Relaxed structures from a DFT study of RhSi (P213); B20 structure, in shear on (001) along [010]

They can include metastable forms, forms that only their symmetry keeps from distorting, and reference structures, such as a clean host or a free molecule. Many lattices were held, and may come from another functional.

The crystal (RhSi), relaxed in r2SCAN with its shear strain held at 1.4% and its other strains free:
{"group": "P2_1", "cell": {"a": 4.682, "b": 4.682, "c": 4.684, "beta": 90.8}, "sites": [["Rh", "2a", 0.0975, 0.8471, 0.3475], ["Rh", "2a", 0.403, 0.6525, 0.847], ["Si", "2a", 0.0923, 0.3423, 0.1584], ["Si", "2a", 0.4084, 0.1582, 0.6576]]}

The crystal (RhSi), relaxed in r2SCAN with its shear strain held at 3.5% and its other strains free:
{"group": "P2_1", "cell": {"a": 4.68, "b": 4.681, "c": 4.692, "beta": 92.0}, "sites": [["Rh", "2a", 0.0976, 0.8468, 0.3478], ["Rh", "2a", 0.4034, 0.6522, 0.8465], ["Si", "2a", 0.0926, 0.3427, 0.1592], ["Si", "2a", 0.4093, 0.1584, 0.657]]}

The crystal (RhSi), relaxed in r2SCAN with its shear strain held at 7% and its other strains free:
{"group": "P2_1", "cell": {"a": 4.676, "b": 4.676, "c": 4.717, "beta": 93.98}, "sites": [["Rh", "2a", 0.0974, 0.8465, 0.3481], ["Rh", "2a", 0.4048, 0.6515, 0.8455], ["Si", "2a", 0.0925, 0.3436, 0.1603], ["Si", "2a", 0.4112, 0.1583, 0.6564]]}

The crystal (RhSi), relaxed in r2SCAN with its shear strain held at 10.5% and its other strains free:
{"group": "P2_1", "cell": {"a": 4.667, "b": 4.668, "c": 4.761, "beta": 95.93}, "sites": [["Rh", "2a", 0.097, 0.8463, 0.3483], ["Rh", "2a", 0.4076, 0.6509, 0.8437], ["Si", "2a", 0.0911, 0.3448, 0.161], ["Si", "2a", 0.4133, 0.158, 0.6569]]}

The crystal (RhSi), relaxed in r2SCAN with its shear strain held at 14% and its other strains free:
{"group": "P2_1", "cell": {"a": 4.658, "b": 4.654, "c": 4.822, "beta": 97.81}, "sites": [["Rh", "2a", 0.0871, 0.6506, 0.1598], ["Rh", "2a", 0.4043, 0.8466, 0.6514], ["Si", "2a", 0.0838, 0.1571, 0.3415], ["Si", "2a", 0.4124, 0.3457, 0.839]]}

The crystal (RhSi), relaxed in r2SCAN with its shear strain held at 17.5% and its other strains free:
{"group": "P2_1", "cell": {"a": 4.658, "b": 4.636, "c": 4.887, "beta": 99.65}, "sites": [["Rh", "2a", 0.0769, 0.6504, 0.1661], ["Rh", "2a", 0.4081, 0.8476, 0.651], ["Si", "2a", 0.0781, 0.1553, 0.3401], ["Si", "2a", 0.4205, 0.3467, 0.8396]]}

The crystal (RhSi), relaxed in r2SCAN with its shear strain held at 21% and its other strains free:
{"group": "P2_1", "cell": {"a": 4.653, "b": 4.603, "c": 4.98, "beta": 101.39}, "sites": [["Rh", "2a", 0.0545, 0.6501, 0.1757], ["Rh", "2a", 0.4176, 0.8495, 0.6487], ["Si", "2a", 0.0663, 0.152, 0.3384], ["Si", "2a", 0.4467, 0.3484, 0.8427]]}

The crystal (RhSi), relaxed in r2SCAN with its shear strain held at 12.25% and its other strains free:
{"group": "P2_1", "cell": {"a": 4.663, "b": 4.662, "c": 4.788, "beta": 96.88}, "sites": [["Rh", "2a", 0.09, 0.6507, 0.1579], ["Rh", "2a", 0.4036, 0.8464, 0.6515], ["Si", "2a", 0.0853, 0.1576, 0.3425], ["Si", "2a", 0.4104, 0.3452, 0.8389]]}

The crystal (RhSi), relaxed in r2SCAN with its shear strain held at 15.66% and its other strains free:
{"group": "P2_1", "cell": {"a": 4.658, "b": 4.647, "c": 4.849, "beta": 98.7}, "sites": [["Rh", "2a", 0.0829, 0.6504, 0.6625], ["Rh", "2a", 0.4059, 0.8469, 0.1513], ["Si", "2a", 0.0813, 0.1564, 0.8413], ["Si", "2a", 0.4158, 0.3463, 0.3392]]}

The crystal (RhSi), relaxed in PBEsol with its shear strain held at 1.4% and its other strains free:
{"group": "P2_1", "cell": {"a": 4.674, "b": 4.674, "c": 4.676, "beta": 90.8}, "sites": [["Rh", "2a", 0.0976, 0.8472, 0.3477], ["Rh", "2a", 0.4029, 0.6524, 0.8471], ["Si", "2a", 0.0923, 0.3424, 0.1581], ["Si", "2a", 0.4081, 0.1581, 0.6576]]}

The crystal (RhSi), relaxed in PBEsol with its shear strain held at 3.5% and its other strains free:
{"group": "P2_1", "cell": {"a": 4.672, "b": 4.673, "c": 4.683, "beta": 92.0}, "sites": [["Rh", "2a", 0.0977, 0.847, 0.8481], ["Rh", "2a", 0.4034, 0.6519, 0.3466], ["Si", "2a", 0.0925, 0.3428, 0.6587], ["Si", "2a", 0.4088, 0.1583, 0.1571]]}

The crystal (RhSi), relaxed in PBEsol with its shear strain held at 7% and its other strains free:
{"group": "P2_1", "cell": {"a": 4.665, "b": 4.668, "c": 4.711, "beta": 93.98}, "sites": [["Rh", "2a", 0.0976, 0.8466, 0.3486], ["Rh", "2a", 0.4049, 0.6512, 0.8455], ["Si", "2a", 0.0919, 0.3438, 0.1596], ["Si", "2a", 0.4105, 0.1584, 0.6569]]}

The crystal (RhSi), relaxed in PBEsol with its shear strain held at 10.5% and its other strains free:
{"group": "P2_1", "cell": {"a": 4.655, "b": 4.659, "c": 4.756, "beta": 95.92}, "sites": [["Rh", "2a", 0.0972, 0.8466, 0.3491], ["Rh", "2a", 0.4077, 0.6505, 0.8435], ["Si", "2a", 0.0903, 0.3449, 0.16], ["Si", "2a", 0.4125, 0.158, 0.6577]]}

The crystal (RhSi), relaxed in PBEsol with its shear strain held at 14% and its other strains free:
{"group": "P2_1", "cell": {"a": 4.646, "b": 4.645, "c": 4.816, "beta": 97.81}, "sites": [["Rh", "2a", 0.0863, 0.6499, 0.6603], ["Rh", "2a", 0.4044, 0.8471, 0.1503], ["Si", "2a", 0.0844, 0.1571, 0.8406], ["Si", "2a", 0.4138, 0.3459, 0.3402]]}

The crystal (RhSi), relaxed in PBEsol with its shear strain held at 17.5% and its other strains free:
{"group": "P2_1", "cell": {"a": 4.645, "b": 4.627, "c": 4.88, "beta": 99.65}, "sites": [["Rh", "2a", 0.075, 0.6494, 0.167], ["Rh", "2a", 0.409, 0.8483, 0.6494], ["Si", "2a", 0.0777, 0.1551, 0.3396], ["Si", "2a", 0.4236, 0.3471, 0.8409]]}

The crystal (RhSi), relaxed in PBEsol with its shear strain held at 12.25% and its other strains free:
{"group": "P2_1", "cell": {"a": 4.651, "b": 4.653, "c": 4.784, "beta": 96.87}, "sites": [["Rh", "2a", 0.0965, 0.8468, 0.3494], ["Rh", "2a", 0.4105, 0.6502, 0.8417], ["Si", "2a", 0.0885, 0.3454, 0.16], ["Si", "2a", 0.414, 0.1576, 0.6583]]}

The crystal (RhSi), relaxed in PBEsol with its shear strain held at 16.63% and its other strains free:
{"group": "P2_1", "cell": {"a": 4.644, "b": 4.634, "c": 4.862, "beta": 99.2}, "sites": [["Rh", "2a", 0.0789, 0.6495, 0.1648], ["Rh", "2a", 0.4073, 0.8479, 0.6497], ["Si", "2a", 0.0798, 0.1558, 0.34], ["Si", "2a", 0.4203, 0.3469, 0.8405]]}

The crystal (RhSi), relaxed in PBEsol with its shear strain held at 15.75% and its other strains free:
{"group": "P2_1", "cell": {"a": 4.644, "b": 4.638, "c": 4.847, "beta": 98.74}, "sites": [["Rh", "2a", 0.0816, 0.6497, 0.1631], ["Rh", "2a", 0.4062, 0.8475, 0.65], ["Si", "2a", 0.0815, 0.1563, 0.3402], ["Si", "2a", 0.4178, 0.3465, 0.8404]]}

The crystal (RhSi), relaxed in RPBE with its shear strain held at 1.4% and its other strains free:
{"group": "P2_1", "cell": {"a": 4.739, "b": 4.739, "c": 4.741, "beta": 90.8}, "sites": [["Rh", "2a", 0.0982, 0.8477, 0.3482], ["Rh", "2a", 0.4024, 0.6518, 0.8477], ["Si", "2a", 0.092, 0.3421, 0.1584], ["Si", "2a", 0.4084, 0.1584, 0.6579]]}

The crystal (RhSi), relaxed in RPBE with its shear strain held at 3.5% and its other strains free:
{"group": "P2_1", "cell": {"a": 4.737, "b": 4.738, "c": 4.748, "beta": 92.0}, "sites": [["Rh", "2a", 0.0984, 0.8475, 0.3485], ["Rh", "2a", 0.4029, 0.6514, 0.8473], ["Si", "2a", 0.0923, 0.3425, 0.1591], ["Si", "2a", 0.4091, 0.1586, 0.6574]]}

The crystal (RhSi), relaxed in RPBE with its shear strain held at 7% and its other strains free:
{"group": "P2_1", "cell": {"a": 4.73, "b": 4.733, "c": 4.778, "beta": 93.98}, "sites": [["Rh", "2a", 0.0985, 0.8471, 0.3487], ["Rh", "2a", 0.4046, 0.651, 0.8461], ["Si", "2a", 0.0918, 0.3434, 0.16], ["Si", "2a", 0.4106, 0.1586, 0.6574]]}

The crystal (RhSi), relaxed in RPBE with its shear strain held at 10.5% and its other strains free:
{"group": "P2_1", "cell": {"a": 4.719, "b": 4.723, "c": 4.827, "beta": 95.92}, "sites": [["Rh", "2a", 0.0983, 0.8467, 0.3487], ["Rh", "2a", 0.4074, 0.6507, 0.8441], ["Si", "2a", 0.0905, 0.3445, 0.1605], ["Si", "2a", 0.4123, 0.1581, 0.6583]]}

The crystal (RhSi), relaxed in RPBE with its shear strain held at 14% and its other strains free:
{"group": "P2_1", "cell": {"a": 4.71, "b": 4.709, "c": 4.889, "beta": 97.8}, "sites": [["Rh", "2a", 0.0869, 0.6504, 0.1594], ["Rh", "2a", 0.4029, 0.8471, 0.651], ["Si", "2a", 0.0846, 0.1572, 0.3399], ["Si", "2a", 0.4134, 0.3452, 0.8394]]}

The crystal (RhSi), relaxed in RPBE with its shear strain held at 17.5% and its other strains free:
{"group": "P2_1", "cell": {"a": 4.711, "b": 4.689, "c": 4.956, "beta": 99.63}, "sites": [["Rh", "2a", 0.0748, 0.6504, 0.1669], ["Rh", "2a", 0.4077, 0.8482, 0.6507], ["Si", "2a", 0.0778, 0.155, 0.3384], ["Si", "2a", 0.4233, 0.3463, 0.8401]]}

The crystal (RhSi), relaxed in RPBE with its shear strain held at 12.25% and its other strains free:
{"group": "P2_1", "cell": {"a": 4.715, "b": 4.717, "c": 4.855, "beta": 96.87}, "sites": [["Rh", "2a", 0.0977, 0.8469, 0.8488], ["Rh", "2a", 0.41, 0.6505, 0.3425], ["Si", "2a", 0.0888, 0.3449, 0.6607], ["Si", "2a", 0.4138, 0.1578, 0.159]]}

The crystal (RhSi), relaxed in RPBE with its shear strain held at 16.63% and its other strains free:
{"group": "P2_1", "cell": {"a": 4.71, "b": 4.695, "c": 4.938, "beta": 99.18}, "sites": [["Rh", "2a", 0.0786, 0.6505, 0.1648], ["Rh", "2a", 0.4063, 0.8476, 0.6511], ["Si", "2a", 0.0801, 0.1557, 0.339], ["Si", "2a", 0.4198, 0.3463, 0.8397]]}

The crystal (RhSi), relaxed in RPBE with its shear strain held at 15.75% and its other strains free:
{"group": "P2_1", "cell": {"a": 4.709, "b": 4.701, "c": 4.92, "beta": 98.73}, "sites": [["Rh", "2a", 0.0818, 0.6505, 0.1627], ["Rh", "2a", 0.4049, 0.8473, 0.6511], ["Si", "2a", 0.0819, 0.1563, 0.3394], ["Si", "2a", 0.4172, 0.3459, 0.8395]]}
